Simulation summary

According to r2SCAN (VASP, on a learned potential's structure, cutoff ev: 450, mesh ang: 32, semicore: True), the Ru (11$\bar{2}$2) GB with interstitial S (site 1) and two Ru vacancies (loose and tight sites) has an average segregation energy per defect of -1.66 eV.

At the r2SCAN (our DFT code, on a learned potential's structure, mesh ang: 32) level, the W Σ9(114) grain boundary (structure 2) with substitutional Cl at the loose site shows an average segregation energy per defect of -2.34 eV.